Compound & Symmetry & Theory & Remark & Formation energy [eV per atom] \\
\hline
Al$_{3}$NAs$_{2}$ & No. 156 & DFT (r2SCAN) & - & -0.56 \\
ScHfSn & P4/nmm & DFT (r2SCAN) & - & -0.56 \\
Sr$_{2}$CoZnO$_{2}$S$_{2}$ & No. 156 & DFT (r2SCAN) & - & -1.96 \\
Cu$_{3}$TlS$_{6}$ & No. 65 & MACE-MPA-0 (machine-learned potential) & - & 0.02 \\
Zr$_{5}$Sb & No. 65 & MACE-MPA-0 (machine-learned potential) & doubtful: it relaxed to a cell whose proportions differ from the given one's by over 8% & -0.27 \\
BiPSe3 & P21/m & DFT (PBEsol) & - & -0.13 \\
ZrTiV$_{3}$Ir & No. 160 & RPA@r2SCAN & - & -0.43 \\
ZrMoSi & No. 139 & AM05 & doubtful: it includes the strain energy of another functional's geometry & -0.71 \\
Cd$_{8}$SeTe$_{7}$ & No. 25 & DFT (PBEsol) & - & -0.40 \\
Pd$_{5}$Mn$_{2}$Sb & No. 139 & SevenNet-0 (machine-learned potential) & - & -0.23 \\
BaMg$_{2}$LaMn & No. 123 & SevenNet-l3i5 (machine-learned potential) & - & 0.21 \\
In$_{3}$Sn & No. 194 & DFT (r2SCAN) & - & 0.07 \\